KPbIrH6 (P3m1); DFT-HSE06; computed widest gap near the Fermi level: 2.765 eV; computed gap between filled and empty levels: 2.765 eV
In2Al3Sb5 (Imm2), (010) slab, 11.1 Å slab; sX-LDA; computed band gap: 0.94 eV
BeCu2Br4 (I-42m); DFT-PBEsol; volume: 22.9 Å³/atom
HfPd2Au (P4/mmm), neutral palladium-on-hafnium antisite, 32-atom supercell, referenced to the pure elements; DFT-HSE06 (remark: doubtful: it includes the strain energy of another functional's geometry); formation energy: 1.60 eV
SrInAlGe2 (P3m1), (11-20) slab, 8.7 Å slab; PBEsol+D3; ionization energy: 3.64 eV
KCuS (Pnma), (001) slab, 15.5 Å slab; HISS (remark: doubtful: it includes the strain energy of another functional's geometry); surface energy: 0.37 J/m2
TaW3Mo8 (Immm), (001) slab, 4.7 Å slab; DFT-PBEsol; work function: 4.06 eV
MgTi (P4/nmm), zinc dopant on a magnesium site, substitution level 1/18; DFT-r2SCAN; density of states within about 0.4 eV of the Fermi level: 0.609 states/eV per atom
rutile VO2 (P42/mnm), Sn substituting for V, 1 in 8; DFT-PBEsol; density of states within about 0.4 eV of the Fermi level: 0.478 states/eV per atom; spin polarisation near the Fermi level: 69.25 %; net spin moment of the cell: 6.994 μB; largest spin moment on one atom: 1.006 μB
Pd8AgZn2 (C2/m); DFT-PBEsol; lowest optical phonon at the zone centre (negative if imaginary): 87.11 cm⁻¹
Ti6In2O (Fm-3m), (111) surface, 9.5 Å film; DFT-r2SCAN; mean distance to the nearest neighbour: 2.284 Å; distance between the film's outermost nuclei: 7.899 Å; shortest distance between two atoms: 2.074 Å
SrCu3 (R-3m); TASK; density of states within about 0.2 eV of the Fermi level: 0.307 states/eV per atom; mean Fermi velocity: 7.779 10⁵ m/s